r2SCAN meta-GGA run on HgO7P2Pd (C2/c), evaluated at temperature T = 300 K finished: median free path (heat carriers) = 6.7 nm, median lifetime (heat carriers) = 4.0 ps
r2SCAN meta-GGA run on C14 Mn2Ti finished: Curie Weiss temperature = -289 K